## GaMg<sub>4</sub>Zn (P4/mmm, tetragonal)
DFT (PBEsol) results
bulk modulus K: 44 GPa

## Br<sub>3</sub>Hg<sub>3</sub>N (Pm, monoclinic)
AM05 results
bulk modulus K: 27 GPa

## HfPt<sub>2</sub>Sc<sub>2</sub> (P-3m1, trigonal)
DFT (PBEsol) results
bulk modulus K: 133 GPa

## AlLaSn (P63/mmc)
HSE06 hybrid DFT results
bulk modulus K: 66 GPa

## BiSb<sub>3</sub>Te<sub>6</sub> (Pm, monoclinic)
rVV10 results
bulk modulus K: 34 GPa
experiment: Bi0.5Sb1.5Te3 (alloy, R-3m): bulk modulus = 43.7 GPa (initial sample before powdering, 4 mass% excess Te, ultrasonic)

## Ga<sub>3</sub>Hf<sub>2</sub>W (R-3m, rhombohedral)
DFT (PBEsol) results
bulk modulus K: 159 GPa

## ordered MgSe<sub>0.5</sub>Te<sub>0.5</sub> (R-3m, rhombohedral)
MACE-MPA-0+D3(BJ) (machine-learned potential) results
bulk modulus K: 61 GPa

## Cl<sub>2</sub>HgI<sub>2</sub>Pb<sub>2</sub> (Cm, monoclinic)
DFT (PBEsol) results
bulk modulus K: 12 GPa

## As<sub>4</sub>Se<sub>3</sub> (R-3m, rhombohedral)
MACE-MPA-0+D3(BJ) (machine-learned potential) results
bulk modulus K: 54 GPa

## Ga<sub>5</sub>InP<sub>6</sub> (R3, rhombohedral)
PET-MAD-S 1.6 (machine-learned potential) results
bulk modulus K: 77 GPa

## AlMg<sub>3</sub>Pd<sub>4</sub> (I4/mmm, tetragonal)
DFT (PBEsol) results
bulk modulus K: 117 GPa

## CuAlSn2O6 (R3)
DFT (PBEsol) results
bulk modulus K: 169 GPa